Calculated properties

## GaNiF₅ in C2
r²SCAN+U results
mass density: 4.73 g cm⁻³
energy relative to the most stable decomposition products: 13 meV/atom

## Zn₂Mn in I4/mmm
r²SCAN results
mass density: 7.23 g cm⁻³
energy relative to the most stable decomposition products: 27 meV/atom
atomisation energy per atom: 2.13 eV/atom
electronic density of states at the Fermi level N(EF): 0.36 per eV per atom

## Al₂CoSi in I4/mmm
r²SCAN results
mass density: 4.32 g cm⁻³
energy relative to the most stable decomposition products: 87 meV/atom
atomisation energy per atom: 4.41 eV/atom
electronic density of states at the Fermi level N(EF): 0.28 per eV per atom

## Mn₂Cr₂Mo in I4/mmm
r²SCAN+rVV10 results
mass density: 7.58 g cm⁻³
energy relative to the most stable decomposition products: 92 meV/atom
atomisation energy per atom: 3.99 eV/atom
electronic density of states at the Fermi level N(EF): 0.43 per eV per atom

## Co₂ZnO₄ in Imma, no spin
r²SCAN+U results
mass density: 6.26 g cm⁻³

## SrBiNbO5 in Cm
r²SCAN results
mass density: 6.81 g cm⁻³
energy relative to the most stable decomposition products: 25 meV/atom
atomisation energy per atom: 5.67 eV/atom

## ReWB₂ in I4₁md
r²SCAN results
mass density: 15.99 g cm⁻³
energy relative to the most stable decomposition products: 171 meV/atom
atomisation energy per atom: 7.18 eV/atom
electronic density of states at the Fermi level N(EF): 0.47 per eV per atom

## BiGeS₄ in C2/c
r²SCAN+rVV10 results
mass density: 4.79 g cm⁻³
energy relative to the most stable decomposition products: 69 meV/atom
atomisation energy per atom: 3.47 eV/atom

## Ru₇La₃ in P321
r²SCAN results
mass density: 9.36 g cm⁻³
energy relative to the most stable decomposition products: 59 meV/atom
atomisation energy per atom: 5.67 eV/atom
electronic density of states at the Fermi level N(EF): 0.71 per eV per atom

## RuGaO₄ in Cmmm
r²SCAN results
mass density: 6.23 g cm⁻³

## Au₃SbSe₄ in P2/c
r²SCAN+rVV10 results
mass density: 7.98 g cm⁻³
energy relative to the most stable decomposition products: 162 meV/atom
atomisation energy per atom: 3.11 eV/atom

## Rh4Ga2P in P4/mmm
r²SCAN results
mass density: 9.98 g cm⁻³
energy relative to the most stable decomposition products: 128 meV/atom
atomisation energy per atom: 5.05 eV/atom
electronic density of states at the Fermi level N(EF): 0.26 per eV per atom

## Cu₃Te₄Cl₄ in Cmce
r²SCAN+rVV10 results
mass density: 4.89 g cm⁻³
energy relative to the most stable decomposition products: 40 meV/atom
atomisation energy per atom: 2.94 eV/atom

## Ba2Fe2Zn2GeAs3 in Pm
r²SCAN results
mass density: 6.08 g cm⁻³
energy relative to the most stable decomposition products: 93 meV/atom
atomisation energy per atom: 3.50 eV/atom
electronic density of states at the Fermi level N(EF): 0.20 per eV per atom

## Zn₂CuCoMgAs₃ in C2/m
r²SCAN+rVV10 results
mass density: 6.34 g cm⁻³
energy relative to the most stable decomposition products: 73 meV/atom
atomisation energy per atom: 3.21 eV/atom
electronic density of states at the Fermi level N(EF): 0.24 per eV per atom

## CoMg₂O₄ in Fd-3m
r²SCAN results
mass density: 3.96 g cm⁻³
energy relative to the most stable decomposition products: 113 meV/atom
atomisation energy per atom: 4.88 eV/atom